With PW6B95-D3(BJ)//ωB97X-D3(BJ), we obtain for an intermediate in the gas-phase formation of RhH(SiH3)Cl3 from RhCl3 and SiH4 via oxidative addition (total spin 0, having both the existing and the new bonds) (remark: not checked against measurements; a ground state's spin is unsure) a H_rel (298 K, separated reactants as zero) of -65.8 kJ/mol.
With PBE0-D3(BJ)//ωB97X-D3(BJ), we obtain for the reactant complex of the gas-phase reaction HN(CH3)2 + SiCl(OSiH3)3 → HCl + Si(OSiH3)3(N(CH3)2) (singlet; second reactant: a molecular model of a chloride; surface modeled: silica) (remark: not checked against measurements) a H_rel (298 K, separated reactants as zero) of -27.3 kJ/mol.
Calculations on an intermediate of the gas-phase protolysis Ru(EtCp)(dmpd) + HCl → Ru(EtCp)Cl + Hdmpd (singlet, whose only reacting bonds are the old Ru-C and the new H-C; Hdmpd: 2,4-dimethyl-1,3-pentadiene, dmpd: 2,4-dimethylpentadienyl) with ωB97M-V//ωB97X-D3(BJ) (remark: not checked against measurements) yield a H_rel (298 K, separated reactants as zero) of 28.5 kJ/mol.
Calculations on the reactant complex of the gas-phase reaction MoCl5 + cyclo[NHSiH2NHSiH2] → Mo(cyclo[NSiH2NHSiH2])Cl4 + HCl (doublet; second reactant: a molecular model of a silazane ring of two Si; surface modeled: silicon nitride) with PW6B95-D3(BJ)//ωB97X-D3(BJ) (remark: not checked against measurements; a structure keeps a stray imaginary mode) yield a H_rel (298 K, separated reactants as zero) of -93.2 kJ/mol.
With PW6B95-D3(BJ)//ωB97X-D3(BJ), we obtain for the reactant complex of the gas-phase ligand exchange VOCl3 + AlH3 → VH(O)Cl2 + AlH2Cl (singlet) (remark: not checked against measurements) a H_rel (298 K, separated reactants as zero) of -74.8 kJ/mol.
With r2SCAN-D4//ωB97X-D3(BJ), we obtain for the post-reaction complex for the gas-phase ligand metathesis MoO2F2 + AlH(CH3)2 → MoH(O)2F + Al(CH3)2F (singlet spin state) (remark: not checked against measurements) a H_rel (298 K, separated reactants as zero) of -174.9 kJ/mol.
With PBE0-D3(BJ)//ωB97X-D3(BJ), we obtain for the reactant-complex minimum on the gas-phase potential energy surface for the protolysis WF6 + (CH3)3CNH2 → W((CH3)3CNH)F5 + HF (singlet spin state) (remark: not checked against measurements) a H_rel (298 K, separated reactants as zero) of -48.9 kJ/mol.
Calculations on an intermediate species in the vapor-phase ligand exchange of CuCl with AlH3 producing CuH and AlH2Cl (2S+1 = 1, bonds present: old and new, off-path structure) with PW6B95-D3(BJ)//ωB97X-D3(BJ) (remark: not checked against measurements) yield a H_rel (298 K, separated reactants as zero) of -183.1 kJ/mol.
Calculations on the reactant complex of the gas-phase protolysis ScBr3 + HI → ScBr2I + HBr (singlet) with r2SCAN-D4//ωB97X-D3(BJ) (remark: not checked against measurements) yield a H_rel (298 K, separated reactants as zero) of -56.7 kJ/mol.
Calculations on the gas-phase adduct of TaCl5 with N2H4 preceding protonolysis to Ta(NH2NH)Cl4 and HCl (singlet spin state) with PBE0-D3(BJ)//ωB97X-D3(BJ) (remark: not checked against measurements) yield a H_rel (298 K, separated reactants as zero) of -123.2 kJ/mol.
With ωB97M-V//ωB97X-D3(BJ), we obtain for the reactant-side complex (gas-phase oxidative addition, RhCl3 + HCl → RhHCl4) (singlet spin state) (remark: not checked against measurements; a ground state's spin is unsure) a H_rel (298 K, separated reactants as zero) of -49.1 kJ/mol.
Calculations on the product complex of the gas-phase ligand exchange SnCl4 + Zn(C2H5)2 → Sn(C2H5)Cl3 + Zn(C2H5)Cl (singlet) with ωB97M-V//ωB97X-D3(BJ) (remark: not checked against measurements) yield a H_rel (298 K, separated reactants as zero) of -145.3 kJ/mol.
Calculations on the reactant complex of the gas-phase oxidative addition RhH(CO)3 + NH3 → RhH2(NH2)(CO)3 (singlet) with r2SCAN-D4//ωB97X-D3(BJ) (remark: not checked against measurements) yield a H_rel (298 K, separated reactants as zero) of -57.6 kJ/mol.
Calculations on an intermediate of the gas-phase silylation Rh(C2H4)2(acac) + Si2H6 → Rh(C2H4)2(SiH3) + SiH3OC(CH3)(CHC(CH3)(O)) (singlet, whose only reacting bonds are the old Rh-O and the new Rh-Si; acac: acetylacetonate) with PBE0-D3(BJ)//ωB97X-D3(BJ) (remark: not checked against measurements) yield a H_rel (298 K, separated reactants as zero) of -43.2 kJ/mol.
With r2SCAN-D4//ωB97X-D3(BJ), we obtain for the MoOCl4···H2O reactant complex on the gas-phase addition pathway to Mo(OH)2Cl4 (singlet spin state) (remark: not checked against measurements) a H_rel (298 K, separated reactants as zero) of -54.0 kJ/mol.
Calculations on the reactant complex of the gas-phase reaction Si(CH3)3(N(CH3)2) + SiF(OH)(OSiH3)2 → Si(CH3)3(OSiF(OSiH3)2) + HN(CH3)2 (singlet; second reactant: a molecular model of a silanol beside a fluoride; surface modeled: silica) with PBE0-D3(BJ)//ωB97X-D3(BJ) (remark: not checked against measurements) yield a H_rel (298 K, separated reactants as zero) of -54.7 kJ/mol.